First-principles data

* Hf3Se2 in I4/mmm: HSE06 calculated band gap 0.00 eV
* CoPd8 in I4/mmm: r2SCAN electrons per atom (filled shells, Co 3d) 7.5, band centre from the Fermi level (filled shells, Co 3d) -2.74 eV, electrons per atom (filled shells, Pd 4d) 9.3, band centre from the Fermi level (filled shells, Pd 4d) -2.66 eV
* CaCrAs2 in R-3m: r2SCAN mean Bader basin volume (Ca) 13.7 Å³, mean Bader basin volume (Cr) 11.8 Å³, mean Bader basin volume (As) 28.6 Å³
* C4H10SeSn in P21/c: HSE06 calculated least direct gap 4.11 eV, calculated band gap with spin-orbit coupling 4.11 eV, calculated least direct gap with spin-orbit coupling 4.12 eV
* Tl2Al2Sb2O7 in P-3m1: r2SCAN field gradient Vzz (Sb) -34.0 ×10²¹ V/m², field gradient's asymmetry (Sb) 0.00, quadrupole coupling size (Sb) 447 MHz, highest NQR line (Sb) 134 MHz
* Ni4Pt3 in I4/mmm: r2SCAN interband ε2 (0.5 eV) 113, interband ε2 (0.75 eV) 58, interband ε2 (1 eV) 43, interband ε2 (1.25 eV) 35, interband ε2 (1.5 eV) 30, interband ε2 (2 eV) 18
* Lu2In in P6_3/mmc: r2SCAN unscreened plasma energy of free electrons 3.49 eV, least unscreened plasma energy over polarisations 3.07 eV, lowest plasmon 13.60 eV, plasmonic quality −ε1/ε2 at 633 nm 0.47, sunlight absorbed by an opaque piece 45 %, daylight through a 10 nm film 33 %
* LaPd12 in I4/mmm: r2SCAN interband ε2 (3 eV) 13, interband ε2 (5 eV) 5.5
* CsRb2TlCl4 in P2/m: r2SCAN+rVV10 electron mass (along b) 0.51 m_e, electron mass (at 11° from [101]) 0.72 m_e, electron mass (at 12° from [10−1]) 1.4 m_e
* Bi2Ti3(PO4)6 in R3: r2SCAN shifted to the HSE06 gap refractive index at long wavelengths 1.88, electronic permittivity 3.55, refractive index at 589 nm 1.94, birefringence at long wavelengths 0.011, birefringence at 589 nm 0.011, Abbe number 23
* PtAu2F8 in P-1: r2SCAN + SOC valence spin splitting 0.00 meV, valence spin splitting coefficient α 0.00 eV Å, conduction spin splitting 0.00 meV, conduction spin splitting coefficient α 0.00 eV Å
* Na2PSe2S in C2/m: r2SCAN+rVV10 shifted to the HSE06 gap refractive index at long wavelengths 2.16, electronic permittivity 4.65, refractive index at 589 nm 2.26, birefringence at long wavelengths 0.220, birefringence at 589 nm 0.253, Abbe number 15
* AuHfN in I4/mmm: r2SCAN states at the Fermi level 0.21 per eV per atom
* manganese(III) oxide in P-1: r2SCAN+U electrons per atom (filled shells, Mn 3d) 4.9, band centre from the valence band top (filled shells, Mn 3d) -3.89 eV, electrons per atom (filled shells, O 2p) 5.1, band centre from the valence band top (filled shells, O 2p) -3.80 eV
* K2CaH3F in Immm: r2SCAN formation energy -1.20 eV per atom
* CaCrSi4O10 in P4/ncc: r2SCAN+U largest spin moment within a sphere 3.02 μB, best other order less best altermagnet -0.2 meV per magnetic atom